compound & space group & system & functional & remark & substitution energy [eV] \\
\hline
SrNiAl2 & #166 & Ga on the Al site, sublattice concentration 1/16 & SevenNet-0 (machine-learned potential) & - & -0.11 \\
MgBeSi2P4 & #82 & Pb on the Si site (site 2 of 2), sublattice concentration 1/10 & HSE06 hybrid DFT & doubtful: it includes the strain energy of another functional's geometry & 1.34 \\
HfSe3 & #11 & Pd on the Se site (site 3 of 3), sublattice concentration 1/24 & r²SCAN+rVV10 & - & 2.49 \\
Fe7Co & #69 & Pt on the Co site, sublattice concentration 1/4 & r2SCAN meta-GGA & doubtful: it relaxed to a cell whose proportions differ from the given one's by over 8% & -0.60 \\